Simulation summary

PtAu3 (space group I4/mmm, #139) by r2SCAN → resistivity–mean free path product along the worst axis 12.2 ×10⁻¹⁶ Ω m²
NbNi15Si4 (space group P4/mmm, #123) by r2SCAN → resistivity–mean free path product along the worst axis 124 ×10⁻¹⁶ Ω m²
Ca5Mg2Ga2 (space group Cmce, #64) by r2SCAN → resistivity–mean free path product along the worst axis 27.5 ×10⁻¹⁶ Ω m²
Mn5Rh6Ga (space group Immm, #71) by r2SCAN → resistivity–mean free path product along the worst axis 24.0 ×10⁻¹⁶ Ω m²
Ca2YGa4 (space group Immm) by r2SCAN → resistivity–mean free path product along the worst axis 67.8 ×10⁻¹⁶ Ω m²
DyCoIn5 (space group P4/mmm, #123) by r2SCAN → resistivity–mean free path product along the worst axis 29.4 ×10⁻¹⁶ Ω m²
Mn2PaSe6 (space group C2/m) by r²SCAN+rVV10 → resistivity–mean free path product along the worst axis 106 ×10⁻¹⁶ Ω m², degree of transport spin polarisation 100 %
Ni5Pt (space group P4/mmm) by r2SCAN → resistivity–mean free path product along the worst axis 7.30 ×10⁻¹⁶ Ω m², degree of transport spin polarisation 27 %